Relaxed structures from a DFT study of these cases:
- an In dangling bond (backed by two P and one O) with Ge in place of the In near the interface of Al2O3 on In-terminated InP(001)
- an In dangling bond (backed by two P and one O) near the interface of Al2O3 on In-terminated InP(001)

They can include metastable forms and reference structures, such as a clean host or a free molecule. Learned potentials proposed many of the starting structures, and made any amorphous part.

A periodic cell (Al58GeHIn55O98P48, charge -2), relaxed in r2SCAN:
261
Lattice="11.8136 0 0 0 11.8136 0 0.3338 0.4991 31.6408" pbc="T T T"
In 0.448 0.153 0.005
O 7.926 10.854 0.062
In 9.028 3.125 0.195
In 11.455 6.311 0.209
In 6.106 0.047 0.402
In 2.743 3.447 0.365
In 2.926 9.103 1.006
In 8.884 9.225 0.986
P 4.383 4.984 1.633
P 7.373 1.846 1.692
P 1.456 1.748 1.807
P 10.253 4.71 1.788
P 7.156 7.627 1.827
P 1.286 7.486 1.884
P 10.596 10.841 1.868
P 4.519 10.711 2.024
In 5.791 3.414 3.054
In 8.898 0.365 3.208
In 11.793 3.249 3.23
In 8.714 6.213 3.225
In 2.908 6.092 3.319
In 11.803 9.19 3.335
In 2.927 0.401 3.358
In 5.973 9.133 3.446
P 4.484 1.873 4.731
P 7.307 4.701 4.736
P 10.284 7.657 4.738
P 10.306 1.829 4.776
P 1.413 4.68 4.825
P 4.346 7.681 4.804
P 1.514 10.635 4.817
P 7.445 10.722 4.8
In 11.792 0.315 6.205
In 5.921 0.365 6.216
In 2.959 3.249 6.237
In 8.812 3.279 6.224
In 5.872 6.205 6.208
In 11.767 6.212 6.228
In 8.867 9.168 6.222
In 2.956 9.169 6.302
P 1.479 1.764 7.718
P 4.426 4.726 7.732
P 10.306 4.733 7.732
P 1.45 7.675 7.739
P 7.372 7.685 7.699
P 10.345 10.634 7.72
P 4.457 10.674 7.729
P 7.381 1.797 7.761
In 2.952 0.3 9.194
In 8.868 0.29 9.182
In 11.811 3.249 9.168
In 5.903 3.272 9.211
In 2.946 6.197 9.177
In 8.847 6.224 9.181
In 5.915 9.165 9.175
In 11.801 9.158 9.196
P 4.427 1.78 10.687
P 10.362 1.753 10.671
P 1.468 4.732 10.671
P 7.397 4.747 10.686
P 4.455 7.649 10.661
P 10.347 7.663 10.692
P 1.464 10.636 10.678
P 7.406 10.612 10.679
In 5.948 0.314 12.12
In 2.942 3.263 12.136
In 8.9 3.264 12.106
In 2.931 9.106 12.074
In 11.812 0.279 12.181
In 5.941 6.208 12.174
In 11.821 6.186 12.174
In 8.869 9.126 12.156
P 4.437 10.574 13.494
P 1.445 1.827 13.636
P 7.436 1.81 13.585
P 4.465 4.695 13.624
P 1.493 7.677 13.649
P 10.37 4.677 13.661
P 7.475 7.61 13.694
P 10.315 10.599 13.659
In 2.998 0.283 14.907
In 5.955 9.193 14.982
In 8.887 0.36 15.095
In 5.965 3.24 15.109
In 2.978 6.156 15.066
In 11.743 9.064 15.134
In 11.77 3.219 15.232
In 8.922 6.067 15.221
P 4.626 1.504 16.426
P 1.388 10.774 16.387
P 4.612 7.59 16.468
P 7.268 10.785 16.477
P 1.542 4.724 16.603
P 7.517 4.487 16.749
P 10.278 1.734 16.757
P 10.486 7.463 16.757
In 2.971 9.149 17.441
In 8.817 9.141 17.536
In 3.029 2.952 17.631
In 6.366 6.408 17.95
In 0.262 0.468 18.174
In 6.031 0.367 18.409
Ge 8.892 2.946 18.449
O 1.5 7.967 18.357
In 0.474 6.185 18.467
O 7.305 8.11 18.595
O 1.499 2.028 18.761
O 7.837 1.468 19.081
O 4.428 3.305 19.132
O 2.67 10.155 19.312
O 8.613 10.251 19.364
O 4.315 0.663 19.725
O 3.348 5.966 19.667
Al 1.311 9.009 19.746
O 5.618 10.221 19.813
O 0.673 4.584 19.901
Al 7.129 9.291 19.917
Al 4.581 4.808 19.981
O 6.051 5.814 19.956
O 11.408 9.326 19.989
O 11.545 11.769 20.113
Al 1.102 2.907 20.221
Al 10.1 10.649 20.326
Al 3.978 10.828 20.317
O 11.716 6.929 20.626
Al 4.364 2.213 20.711
Al 7.963 1.404 20.937
O 11.38 2.456 20.963
O 6.25 2.148 21.064
Al 3.063 6.785 21.143
O 2.25 8.308 21.092
O 2.578 2.911 21.207
O 9.514 0.437 21.321
Al 0.425 5.476 21.395
O 7.144 8.214 21.372
Al 6.177 6.697 21.528
Al 10.953 8.325 21.496
O 4.74 3.978 21.562
O 9.55 9.541 21.611
O 8.522 3.047 21.667
Al 11.354 0.8 21.818
O 3.187 10.609 21.986
Al 10.245 3.239 22.12
Al 6.662 3.644 22.093
O 2.09 5.618 22.127
O 4.518 6.881 22.132
O 7.28 11.904 22.073
O 4.26 1.138 22.294
O 10.906 4.863 22.392
O 1.24 0.868 22.523
O 6.886 5.405 22.522
Al 3.043 4.04 22.581
O 9.849 7.365 22.615
Al 2.148 9.224 22.629
Al 8.449 8.538 22.671
O 0.327 9.036 22.672
Al 5.933 1.012 22.766
Al 8.925 11.463 22.984
Al 2.851 12.099 22.974
O 10.819 11.426 23.21
O 10.969 2.217 23.38
O 6.467 2.616 23.522
Al 10.224 6.006 23.647
O 1.587 3.683 23.747
O 2.864 8.062 23.785
O 4.131 4.7 23.857
O 8.502 9.942 23.854
Al 1.045 1.986 23.951
Al 3.794 6.518 23.985
O 7.585 7.654 23.994
Al 11.753 10.191 23.989
O 8.774 1.085 24.094
Al 7.191 5.969 24.224
O 1.774 10.301 24.23
O 8.899 5.129 24.364
O 2.783 1.207 24.509
O 6.107 12.178 24.521
O 11.712 6.313 24.58
Al 7.268 1.683 24.768
Al 1.168 5.053 24.877
O 5.294 6.788 24.864
Al 10.272 1.552 25.038
Al 2.39 8.944 25.256
Al 8.143 8.894 25.284
O 12.055 1.326 25.369
Al 5.017 4.509 25.384
O 6.763 4.689 25.366
O 2.609 5.9 25.391
O 10.977 9.503 25.404
O 6.327 9.5 25.552
O 9.444 7.507 25.705
Al 8.516 4.053 25.801
O 10.212 3.247 25.871
Al 11.366 7.716 25.871
Al 6.024 11.175 25.998
Al 3.664 1.354 26.052
O 4.614 2.902 26.101
Al 5.385 8.107 26.081
O 7.799 2.435 26.209
O 1.033 4.219 26.438
O 1.238 8.265 26.368
O 3.716 8.718 26.36
O 9.71 12.174 26.386
O 4.517 11.744 26.684
O 8.567 9.64 26.884
Al 10.247 10.444 26.902
Al 0.724 0.917 26.99
O 4.527 5.259 27.018
Al 11.377 3.547 27.21
Al 2.622 5.034 27.169
O 11.111 6.505 27.199
Al 9.344 6.585 27.212
O 6.596 7.381 27.201
O 12.045 11.111 27.23
O 2.367 1.401 27.284
O 8.732 4.953 27.321
O 6.892 12.019 27.324
Al 8.43 1.129 27.485
Al 2.585 8.039 27.761
Al 4.857 3.567 27.879
O 11.502 1.949 27.982
O 1.911 6.374 28.116
Al 7.627 8.767 28.248
Al 5.632 6.239 28.269
O 3.107 3.735 28.35
O 10.784 9.386 28.434
O 6.297 4.488 28.543
O 4.165 7.475 28.497
Al 5.363 12.07 28.508
O 4.883 1.988 28.595
O 8.846 2.506 28.609
Al 12.07 6.094 28.596
O 8.849 7.411 28.624
O 6.044 9.607 28.584
Al 8.063 4.083 28.765
O 11.677 4.38 28.79
O 1.959 9.48 28.849
Al 0.36 10.364 28.807
Al 3.055 1.88 28.931
O 9.185 11.957 28.92
Al 10.482 1.309 29.343
O 3.67 11.877 29.297
Al 5.165 8.461 29.58
Al 9.974 8.353 29.694
O 11.449 7.09 29.829
O 8.413 9.449 29.758
O 6.154 7.012 29.869
O 11.691 11.746 29.856
Al 3 10.447 29.961
Al 8.035 11.127 29.971
O 6.446 11.967 29.975
O 1.722 2.123 30.105
Al 0.556 3.466 30.184
O 8.546 4.71 30.304
O 10.899 2.465 30.725
O 4.139 9.305 30.703
H 4.2 3.107 30.937
O 1.228 4.748 31.189
O 2.072 10.832 31.395
O 10.32 8.446 31.452
In 7.068 6.018 31.556

A periodic cell (Al58GeHIn55O98P48, charge -1, net moment 1 μB), relaxed in r2SCAN:
261
Lattice="11.8136 0 0 0 11.8136 0 0.3338 0.4991 31.6408" pbc="T T T"
In 0.462 0.153 0.018
O 7.914 10.856 0.07
In 9.027 3.095 0.196
In 11.481 6.31 0.188
In 2.749 3.383 0.301
In 6.093 0.049 0.404
In 2.924 9.11 0.998
In 8.909 9.236 0.95
P 4.449 4.875 1.586
P 7.392 1.817 1.7
P 1.486 1.733 1.809
P 10.274 4.694 1.756
P 7.233 7.577 1.799
P 1.32 7.458 1.864
P 10.621 10.822 1.866
P 4.533 10.689 2.022
In 5.834 3.351 3.099
In 8.93 0.343 3.212
In 11.81 3.231 3.216
In 8.772 6.171 3.243
In 2.99 6.092 3.264
In 11.829 9.159 3.327
In 2.946 0.376 3.367
In 5.972 9.079 3.407
P 4.507 1.833 4.739
P 7.34 4.677 4.738
P 10.321 7.629 4.732
P 10.335 1.811 4.769
P 1.481 4.664 4.76
P 4.383 7.643 4.794
P 1.533 10.605 4.807
P 7.47 10.66 4.752
In 5.958 0.308 6.201
In 11.817 0.29 6.203
In 2.981 3.228 6.231
In 8.844 3.251 6.232
In 5.907 6.174 6.22
In 11.826 6.176 6.202
In 8.895 9.138 6.216
In 2.98 9.141 6.29
P 1.503 1.742 7.705
P 7.407 1.758 7.741
P 4.448 4.699 7.724
P 10.35 4.711 7.71
P 1.481 7.646 7.724
P 7.401 7.663 7.693
P 4.484 10.639 7.715
P 10.367 10.609 7.707
In 2.979 0.275 9.183
In 8.893 0.263 9.183
In 5.926 3.236 9.198
In 11.837 3.224 9.168
In 2.973 6.172 9.179
In 8.886 6.198 9.17
In 5.939 9.137 9.178
In 11.826 9.131 9.185
P 10.384 1.731 10.664
P 4.447 1.755 10.676
P 1.489 4.711 10.665
P 7.422 4.72 10.661
P 4.478 7.626 10.657
P 10.372 7.641 10.682
P 1.486 10.614 10.661
P 7.426 10.59 10.673
In 5.966 0.292 12.119
In 2.963 3.24 12.132
In 8.918 3.243 12.101
In 2.95 9.086 12.07
In 11.835 0.256 12.177
In 5.966 6.179 12.165
In 11.841 6.165 12.173
In 8.89 9.102 12.151
P 4.452 10.557 13.489
P 1.462 1.81 13.631
P 7.451 1.794 13.58
P 4.484 4.675 13.618
P 1.509 7.661 13.643
P 10.333 10.579 13.65
P 10.383 4.661 13.654
P 7.49 7.591 13.685
In 3.013 0.265 14.906
In 5.969 9.174 14.979
In 8.901 0.34 15.089
In 5.982 3.222 15.112
In 2.996 6.141 15.06
In 11.759 9.049 15.132
In 11.779 3.201 15.228
In 8.937 6.053 15.218
P 4.634 1.492 16.429
P 1.398 10.764 16.383
P 4.62 7.578 16.467
P 7.277 10.772 16.47
P 1.552 4.712 16.594
P 7.527 4.479 16.749
P 10.284 1.718 16.753
P 10.496 7.455 16.752
In 2.98 9.14 17.444
In 8.824 9.129 17.539
In 3.031 2.939 17.634
In 6.375 6.399 17.951
In 0.27 0.459 18.172
In 6.03 0.353 18.411
Ge 8.892 2.93 18.448
O 1.496 7.971 18.354
In 0.501 6.177 18.465
O 7.306 8.104 18.596
O 1.494 2.027 18.763
O 7.822 1.464 19.083
O 4.42 3.312 19.134
O 2.667 10.158 19.308
O 8.607 10.253 19.359
O 4.313 0.67 19.728
O 3.325 5.97 19.666
Al 1.302 9.015 19.741
O 5.615 10.232 19.8
O 0.656 4.585 19.9
Al 7.124 9.292 19.912
Al 4.564 4.817 19.981
O 6.035 5.823 19.957
O 11.399 9.332 19.983
O 11.534 11.775 20.111
Al 1.093 2.909 20.222
Al 10.089 10.654 20.324
Al 3.97 10.836 20.315
O 11.709 6.935 20.623
Al 4.358 2.222 20.713
Al 7.95 1.414 20.941
O 11.372 2.461 20.972
O 6.24 2.16 21.071
Al 3.046 6.793 21.143
O 2.239 8.319 21.091
O 2.568 2.918 21.207
O 9.502 0.445 21.322
Al 0.41 5.481 21.393
O 7.13 8.224 21.374
Al 6.164 6.707 21.528
Al 10.942 8.329 21.492
O 4.728 3.99 21.564
O 9.54 9.545 21.608
O 8.511 3.057 21.669
Al 11.344 0.802 21.811
O 3.175 10.622 21.984
Al 10.234 3.245 22.122
Al 6.65 3.658 22.095
O 2.074 5.626 22.129
O 4.502 6.889 22.131
O 7.269 11.922 22.086
O 4.249 1.153 22.302
O 10.89 4.872 22.393
O 1.224 0.88 22.528
O 6.876 5.419 22.529
Al 3.03 4.049 22.581
O 9.835 7.373 22.616
Al 2.136 9.236 22.625
Al 8.438 8.55 22.671
O 0.314 9.045 22.669
Al 5.921 1.031 22.775
Al 8.914 11.483 22.989
Al 2.838 12.112 22.975
O 10.808 11.442 23.21
O 10.954 2.241 23.397
O 6.455 2.637 23.53
Al 10.208 6.011 23.644
O 1.575 3.694 23.75
O 2.853 8.075 23.784
O 4.117 4.714 23.857
O 8.494 9.959 23.854
Al 1.024 2 23.951
Al 3.781 6.531 23.978
O 7.573 7.673 24.002
Al 11.74 10.202 23.983
O 8.764 1.101 24.108
Al 7.179 5.986 24.229
O 1.76 10.311 24.23
O 8.886 5.154 24.393
O 6.097 0.389 24.536
O 2.767 1.213 24.515
O 11.691 6.329 24.582
Al 7.26 1.707 24.775
Al 1.149 5.068 24.871
O 5.281 6.805 24.861
Al 10.254 1.581 25.052
Al 8.135 8.917 25.284
Al 2.375 8.954 25.253
O 12.038 1.36 25.383
Al 5 4.522 25.381
O 6.745 4.714 25.383
O 2.589 5.915 25.386
O 10.963 9.524 25.404
O 6.32 9.523 25.563
O 9.422 7.537 25.724
Al 8.489 4.081 25.836
O 10.185 3.272 25.902
Al 11.345 7.733 25.869
Al 6.022 11.2 26.01
Al 3.652 1.366 26.051
O 4.592 2.92 26.106
Al 5.376 8.125 26.07
O 7.778 2.458 26.224
O 1.013 4.24 26.442
O 1.221 8.281 26.371
O 3.703 8.726 26.362
O 9.695 12.211 26.413
O 4.514 11.765 26.699
O 8.557 9.669 26.888
Al 10.237 10.471 26.893
Al 0.713 0.938 26.993
O 4.499 5.279 27.012
Al 11.364 3.563 27.217
Al 2.603 5.05 27.155
O 11.088 6.512 27.194
Al 9.322 6.604 27.22
O 6.567 7.404 27.22
O 12.032 11.133 27.233
O 2.356 1.414 27.29
O 6.887 12.041 27.347
O 8.688 4.981 27.37
Al 8.411 1.181 27.513
Al 2.572 8.054 27.755
Al 4.825 3.59 27.877
O 11.492 1.967 28.002
O 1.902 6.39 28.111
Al 7.628 8.798 28.248
Al 5.587 6.262 28.265
O 3.079 3.753 28.355
O 10.779 9.398 28.428
O 4.147 7.495 28.513
Al 5.355 12.101 28.51
O 4.871 2.015 28.599
O 6.237 4.529 28.569
Al 12.061 6.106 28.576
O 8.833 7.427 28.639
O 6.051 9.629 28.604
O 8.768 2.564 28.661
Al 7.987 4.131 28.821
O 11.655 4.398 28.8
O 1.955 9.496 28.849
Al 0.358 10.371 28.798
Al 3.045 1.892 28.93
O 9.177 12.004 28.946
O 3.662 11.899 29.307
Al 10.51 1.293 29.365
Al 5.152 8.491 29.576
Al 9.978 8.368 29.687
O 11.441 7.089 29.819
O 8.423 9.474 29.764
O 6.118 7.027 29.899
O 11.7 11.746 29.869
Al 2.994 10.465 29.958
Al 8.024 11.149 29.972
O 6.434 11.989 29.984
O 1.717 2.134 30.117
Al 0.553 3.478 30.175
O 8.325 4.733 30.444
O 10.892 2.481 30.727
O 4.137 9.328 30.704
H 4.229 3.052 30.9
O 1.247 4.745 31.186
O 10.345 8.45 31.441
O 2.072 10.836 31.4
In 6.95 6.114 31.592

A periodic cell (Al58GeHIn55O98P48), relaxed in r2SCAN:
261
Lattice="11.8136 0 0 0 11.8136 0 0.3338 0.4991 31.6408" pbc="T T T"
In 6.452 5.719 -0.001
In 0.506 0.132 0.074
In 8.982 3.051 0.142
O 7.892 10.849 0.105
In 2.756 3.31 0.221
In 11.493 6.3 0.163
In 6.062 0.039 0.421
In 8.924 9.233 0.914
In 2.937 9.084 1.004
P 4.515 4.761 1.541
P 7.407 1.78 1.695
P 10.281 4.647 1.691
P 1.54 1.719 1.821
P 1.35 7.409 1.839
P 7.309 7.491 1.764
P 10.644 10.786 1.86
P 4.548 10.643 2.038
In 5.892 3.283 3.138
In 8.962 0.315 3.201
In 11.818 3.203 3.186
In 3.061 6.075 3.216
In 8.843 6.096 3.251
In 0.046 9.114 3.314
In 2.971 0.336 3.386
In 5.974 8.994 3.37
P 4.54 1.787 4.739
P 10.363 1.782 4.75
P 1.543 4.626 4.685
P 7.377 4.646 4.737
P 10.358 7.587 4.71
P 7.501 10.578 4.682
P 4.417 7.588 4.783
P 1.549 10.565 4.793
In 6 0.235 6.17
In 11.839 0.256 6.196
In 3.004 3.194 6.217
In 8.879 3.212 6.234
In 0.073 6.133 6.163
In 5.942 6.132 6.233
In 8.926 9.095 6.201
In 3.001 9.105 6.276
P 1.526 1.713 7.681
P 7.431 1.705 7.703
P 4.468 4.662 7.706
P 10.398 4.685 7.671
P 1.507 7.61 7.697
P 7.431 7.634 7.677
P 4.511 10.598 7.684
P 10.385 10.576 7.683
In 8.931 6.168 9.148
In 3.007 0.243 9.161
In 8.917 0.232 9.175
In 5.951 3.188 9.176
In 11.864 3.196 9.155
In 2.995 6.14 9.167
In 5.962 9.106 9.168
In 11.845 9.095 9.17
P 10.402 1.714 10.638
P 1.509 4.686 10.645
P 7.455 4.684 10.614
P 4.493 7.599 10.629
P 1.507 10.587 10.629
P 4.465 1.725 10.655
P 10.393 7.615 10.668
P 7.439 10.569 10.65
In 11.857 0.239 12.149
In 5.982 0.268 12.111
In 2.983 3.218 12.118
In 8.938 3.223 12.094
In 6 6.15 12.122
In 2.962 9.055 12.052
In 8.899 9.083 12.137
In 11.865 6.137 12.167
P 4.458 10.533 13.465
P 1.471 1.798 13.613
P 7.465 1.774 13.565
P 4.528 4.648 13.578
P 10.385 4.657 13.648
P 1.516 7.648 13.629
P 7.483 7.574 13.649
P 10.346 10.579 13.606
In 3.014 0.236 14.881
In 3.058 6.141 15.001
In 5.98 9.16 14.967
In 8.906 0.308 15.075
In 6.006 3.205 15.11
In 11.71 9.018 15.113
In 11.747 3.163 15.215
In 8.976 6.111 15.218
P 1.37 10.76 16.346
P 4.685 1.414 16.401
P 1.679 4.601 16.502
P 4.606 7.587 16.473
P 7.294 10.74 16.465
P 7.552 4.479 16.726
P 10.275 1.692 16.756
P 10.541 7.447 16.751
In 2.962 9.179 17.434
In 8.848 9.088 17.523
In 3.064 2.791 17.622
In 6.385 6.383 17.921
In 0.268 0.43 18.171
O 1.505 7.954 18.341
In 6.043 0.299 18.416
Ge 8.878 2.915 18.447
In 1.202 5.96 18.549
O 7.304 8.084 18.582
O 1.48 2.009 18.787
O 7.799 1.452 19.093
O 4.368 3.326 19.144
O 2.608 10.17 19.303
O 8.579 10.239 19.351
O 4.306 0.673 19.735
O 3.176 5.952 19.698
Al 1.258 8.966 19.75
O 5.584 10.219 19.777
O 5.92 5.879 19.932
Al 7.103 9.276 19.887
O 0.654 4.547 19.981
Al 4.497 4.824 19.989
O 11.361 9.317 19.971
O 11.506 11.763 20.109
Al 1.084 2.863 20.268
Al 10.059 10.635 20.312
Al 3.931 10.836 20.302
Al 4.351 2.223 20.726
O 11.854 6.995 20.745
Al 7.927 1.421 20.948
O 11.353 2.443 21.013
O 6.222 2.186 21.081
O 2.284 8.369 21.093
O 2.561 2.898 21.241
Al 2.993 6.812 21.215
O 9.477 0.446 21.328
Al 0.39 5.486 21.448
O 7.108 8.227 21.367
Al 6.136 6.716 21.519
Al 10.946 8.336 21.514
O 4.697 4.015 21.569
O 9.532 9.552 21.619
O 8.491 3.061 21.687
Al 11.321 0.771 21.794
O 3.159 10.661 21.989
Al 10.21 3.24 22.149
Al 6.645 3.669 22.106
O 4.479 6.873 22.133
O 7.247 11.947 22.111
O 2.069 5.617 22.189
O 4.239 1.184 22.328
O 10.85 4.876 22.409
O 1.191 0.889 22.546
O 6.863 5.435 22.523
Al 3.02 4.036 22.61
O 9.816 7.382 22.624
Al 2.132 9.275 22.631
Al 8.42 8.563 22.667
O 0.314 9.096 22.669
Al 5.905 1.05 22.806
Al 8.898 11.503 22.999
Al 2.82 12.146 22.982
O 10.789 11.467 23.222
O 10.92 2.293 23.464
O 6.441 2.662 23.55
Al 10.173 6.02 23.653
O 1.552 3.696 23.77
O 2.835 8.086 23.78
O 4.103 4.709 23.883
O 8.477 9.976 23.854
Al 0.97 2.015 23.962
Al 3.752 6.528 23.993
O 7.557 7.693 24.009
Al 11.734 10.233 23.989
O 8.749 1.106 24.143
Al 7.144 6.008 24.236
O 1.752 10.328 24.252
O 8.857 5.181 24.439
O 2.741 1.221 24.535
O 6.081 0.42 24.572
O 11.659 6.344 24.59
Al 7.251 1.732 24.795
O 5.266 6.834 24.844
Al 1.116 5.081 24.87
Al 10.218 1.619 25.099
Al 8.12 8.944 25.282
Al 2.354 8.956 25.254
O 12.007 1.391 25.415
Al 4.983 4.502 25.393
O 6.714 4.742 25.407
O 2.553 5.933 25.383
O 10.945 9.554 25.408
O 6.31 9.553 25.572
O 9.396 7.576 25.745
Al 8.447 4.12 25.895
Al 11.314 7.753 25.872
O 10.143 3.305 25.979
Al 5.363 8.151 26.044
Al 6.032 11.228 26.046
Al 3.641 1.363 26.06
O 4.571 2.921 26.135
O 7.753 2.489 26.244
O 1.195 8.297 26.382
O 3.684 8.721 26.365
O 9.671 0.452 26.483
O 0.989 4.256 26.452
O 4.516 11.78 26.734
O 8.539 9.71 26.89
Al 10.216 10.507 26.884
Al 0.708 0.951 27.001
O 4.455 5.293 27.001
Al 2.574 5.059 27.145
Al 11.358 3.571 27.244
O 11.05 6.518 27.194
Al 9.285 6.633 27.233
O 6.519 7.438 27.235
O 12.019 11.151 27.241
O 2.348 1.415 27.307
O 8.598 5.038 27.435
O 6.889 12.071 27.396
Al 8.374 1.277 27.59
Al 2.556 8.06 27.751
Al 4.777 3.613 27.899
O 11.498 1.974 28.045
O 1.884 6.399 28.107
Al 7.615 8.849 28.249
Al 5.517 6.306 28.259
O 3.035 3.766 28.37
O 10.768 9.411 28.416
O 4.115 7.515 28.543
Al 5.349 12.126 28.53
O 4.853 2.039 28.624
O 6.12 4.607 28.642
Al 12.043 6.116 28.558
O 6.038 9.674 28.606
O 8.803 7.465 28.654
O 8.524 2.666 28.757
O 11.632 4.412 28.822
Al 0.372 10.343 28.774
Al 3.034 1.891 28.94
Al 7.851 4.247 28.908
O 1.963 9.496 28.857
O 9.187 12.113 29.029
O 3.65 11.916 29.331
Al 10.637 1.204 29.423
Al 5.137 8.538 29.562
Al 9.973 8.389 29.676
O 11.434 7.098 29.805
O 8.432 9.532 29.759
O 6.1 7.084 29.916
O 11.77 11.691 29.901
Al 2.987 10.477 29.973
Al 8.024 11.202 29.995
O 6.42 12.005 30.013
O 1.714 2.135 30.145
Al 0.548 3.482 30.176
O 8.107 4.835 30.608
O 10.892 2.47 30.726
O 4.143 9.352 30.713
H 4.272 2.992 30.867
O 1.267 4.733 31.187
O 10.356 8.449 31.425
O 2.092 10.823 31.437
